Task: estimate the r2SCAN+rVV10 result for RuMnSb6 (C2/m).
Answer: field gradient Vzz (Mn) 0.73 ×10²¹ V/m², field gradient's asymmetry (Mn) 0.41, quadrupole coupling size (Mn) 5.80 MHz, highest NQR line (Mn) 1.69 MHz, field gradient Vzz (Ru) -1.27 ×10²¹ V/m² and field gradient's asymmetry (Ru) 0.76

Task: estimate the r2SCAN result for Zn2ScY3 (Pmc21).
Answer: field gradient Vzz (Sc) -0.91 ×10²¹ V/m², field gradient's asymmetry (Sc) 0.51, quadrupole coupling size (Sc) 4.85 MHz and highest NQR line (Sc) 1.01 MHz

Q: What does r2SCAN give for TiAs (P63/mmc)?
A: The field gradient Vzz (Ti) is -1.76 ×10²¹ V/m², the field gradient's asymmetry (Ti) is 0.00, the quadrupole coupling size (Ti) is 10.5 MHz and the highest NQR line (Ti) is 2.26 MHz.

Task: estimate the r2SCAN+U result for FeMoSbO6 (P42nm).
Answer: field gradient Vzz (Fe) 15.5 ×10²¹ V/m², field gradient's asymmetry (Fe) 0.11, field gradient Vzz (Mo) -7.15 ×10²¹ V/m², field gradient's asymmetry (Mo) 0.75, quadrupole coupling size (Mo) 3.80 MHz and highest NQR line (Mo) 1.05 MHz

Task: estimate the r2SCAN result for Nb5Zr (Cmmm).
Answer: field gradient Vzz (Zr) 2.06 ×10²¹ V/m², field gradient's asymmetry (Zr) 0.53, quadrupole coupling size (Zr) 8.77 MHz and highest NQR line (Zr) 2.50 MHz

Task: estimate the r2SCAN+rVV10 result for AgCuIn2Te4 (I-42m).
Answer: field gradient Vzz (In) 0.043 ×10²¹ V/m², field gradient's asymmetry (In) 0.00, quadrupole coupling size (In) 0.811 MHz, highest NQR line (In) 0.135 MHz, field gradient Vzz (Te) -26.7 ×10²¹ V/m² and field gradient's asymmetry (Te) 0.63

Task: estimate the r2SCAN result for NiFeHf4 (I422).
Answer: field gradient Vzz (Hf) 18.2 ×10²¹ V/m², field gradient's asymmetry (Hf) 1, quadrupole coupling size (Hf) 1485 MHz, highest NQR line (Hf) 284 MHz, field gradient Vzz (Fe) -2.61 ×10²¹ V/m² and field gradient's asymmetry (Fe) 0.03

Q: What does r2SCAN give for CuBSe2 (C2/m)?
A: The field gradient Vzz (Cu) is 2.90 ×10²¹ V/m², the field gradient's asymmetry (Cu) is 0.38, the quadrupole coupling size (Cu) is 15.4 MHz, the highest NQR line (Cu) is 7.90 MHz, the field gradient Vzz (B) is -2.16 ×10²¹ V/m² and the field gradient's asymmetry (B) is 0.09.

Task: estimate the r2SCAN result for Cu3GeS4 (I-42m).
Answer: field gradient Vzz (Ge) -0.06 ×10²¹ V/m², field gradient's asymmetry (Ge) 0.00, quadrupole coupling size (Ge) 0.268 MHz, highest NQR line (Ge) 0.045 MHz, field gradient Vzz (S) 12.3 ×10²¹ V/m² and field gradient's asymmetry (S) 0.02

Task: estimate the r2SCAN result for VSrSbO6 (P-31c).
Answer: field gradient Vzz (Sr) -2.71 ×10²¹ V/m², field gradient's asymmetry (Sr) 0.00, quadrupole coupling size (Sr) 20.0 MHz, highest NQR line (Sr) 3.33 MHz, field gradient Vzz (V) 0.102 ×10²¹ V/m² and field gradient's asymmetry (V) 0.00

Task: estimate the r2SCAN result for PdRh2RuLa6 (R3).
Answer: field gradient Vzz (Ru) -5.02 ×10²¹ V/m², field gradient's asymmetry (Ru) 0.00, quadrupole coupling size (Ru) 55.9 MHz, highest NQR line (Ru) 16.8 MHz, field gradient Vzz (Pd) -6.69 ×10²¹ V/m² and field gradient's asymmetry (Pd) 0.00

Q: What does r2SCAN+U give for Sr2MnO6H6 (P21/c)?
A: The field gradient Vzz (Sr) is -3.04 ×10²¹ V/m², the field gradient's asymmetry (Sr) is 0.73, the quadrupole coupling size (Sr) is 22.4 MHz, the highest NQR line (Sr) is 3.57 MHz, the field gradient Vzz (Mn) is 4.96 ×10²¹ V/m² and the field gradient's asymmetry (Mn) is 0.71.